Simulation summary

## body-centered cubic Hg, r²SCAN geometry
LAK results
remark: the lattice has imaginary phonons at 295 K in one or more functionals
areal ballistic conductance for transport normal to the (001) plane: 0.253 ×10¹⁵ S/m²
areal ballistic conductance for transport normal to the (110) plane: 0.269 ×10¹⁵ S/m²
areal ballistic conductance for transport normal to the (111) plane: 0.270 ×10¹⁵ S/m²

## IrSn4 (Ccce), r2SCAN structure, axes c < a < b
r2SCAN + SOC results
areal ballistic conductance for transport normal to the (001) plane: 0.348 ×10¹⁵ S/m²
areal ballistic conductance for transport normal to the (100) plane: 0.360 ×10¹⁵ S/m²
areal ballistic conductance for transport normal to the (010) plane: 0.306 ×10¹⁵ S/m²
areal ballistic conductance for transport normal to the (110) plane: 0.366 ×10¹⁵ S/m²
areal ballistic conductance for transport normal to the (101) plane: 0.368 ×10¹⁵ S/m²
areal ballistic conductance for transport normal to the (011) plane: 0.360 ×10¹⁵ S/m²

## CuAu3 (Pm-3m), r²SCAN geometry
r2SCAN + SOC results
areal ballistic conductance for transport normal to the (001) plane: 0.659 ×10¹⁵ S/m²
areal ballistic conductance for transport normal to the (110) plane: 0.694 ×10¹⁵ S/m²
areal ballistic conductance for transport normal to the (111) plane: 0.678 ×10¹⁵ S/m²

## LiBaGe2 (Pnma), r²SCAN meta-GGA geometry, axes labelled c, a, b from longest to shortest
r2SCAN + SOC results
areal ballistic conductance for transport normal to the (001) plane: 0.0595 ×10¹⁵ S/m²
areal ballistic conductance for transport normal to the (100) plane: 0.271 ×10¹⁵ S/m²
areal ballistic conductance for transport normal to the (010) plane: 0.231 ×10¹⁵ S/m²
areal ballistic conductance for transport normal to the (110) plane: 0.227 ×10¹⁵ S/m²
areal ballistic conductance for transport normal to the (101) plane: 0.231 ×10¹⁵ S/m²
areal ballistic conductance for transport normal to the (011) plane: 0.216 ×10¹⁵ S/m²

## beta-Ni3Sb (Fm-3m), r²SCAN geometry
r2SCAN + SOC results
remark: the lattice has imaginary phonons at 295 K in one or more functionals
areal ballistic conductance for transport normal to the (001) plane: 1.13 ×10¹⁵ S/m²
areal ballistic conductance for transport normal to the (110) plane: 1.08 ×10¹⁵ S/m²
areal ballistic conductance for transport normal to the (111) plane: 1.10 ×10¹⁵ S/m²

## LuPdGa2 (Cmcm), relaxed using the r2SCAN functional, a the shortest axis and b the longest
DFT-HSE06 results
areal ballistic conductance for transport normal to the (111) plane: 0.514 ×10¹⁵ S/m²

## alpha′-Ag3In (Pm-3m)
TASK results
remark: not checked against measurements
areal ballistic conductance for transport normal to the (001) plane: 0.796 ×10¹⁵ S/m²
areal ballistic conductance for transport normal to the (110) plane: 0.849 ×10¹⁵ S/m²
areal ballistic conductance for transport normal to the (111) plane: 0.838 ×10¹⁵ S/m²
direction-averaged specific Sharvin conductance: 0.827 ×10¹⁵ S/m²

## fluorite-type AuGa2
DFT-HSE06 results
remark: not checked against measurements
areal ballistic conductance for transport normal to the (001) plane: 0.702 ×10¹⁵ S/m²
areal ballistic conductance for transport normal to the (110) plane: 0.709 ×10¹⁵ S/m²
areal ballistic conductance for transport normal to the (111) plane: 0.736 ×10¹⁵ S/m²
direction-averaged specific Sharvin conductance: 0.717 ×10¹⁵ S/m²